{"formula": "α-AlF3(01-12) at its sixfold-coordinated site", "case": "reaction Al(CH3)2* + F* + Al(CH3)3(g) → Al(CH3)3* + AlF(CH3)2(g) at a top Al atom (originally bonded to 6 F), lateral cell area of 1.92 nm²", "xc": "HSE06-D3(BJ)//r2SCAN+rVV10", "remark": "not checked against measurements", "reaction energy of the ligand uptake step [eV]": 0.55}
{"formula": "GaF3 (01-12) facet at its site of sixfold coordination", "case": "reaction Ga* + F* + H(Me2amd)(g) → Ga(Me2amd)* + HF(g) (Me2amd = N,N'-dimethylacetamidinate) at a top Ga atom (originally bonded to 6 F), lateral cell area of 2.01 nm²", "xc": "HSE06-D3(BJ)//r2SCAN+rVV10", "remark": "not checked against measurements", "reaction energy of the ligand uptake step [eV]": -1.48}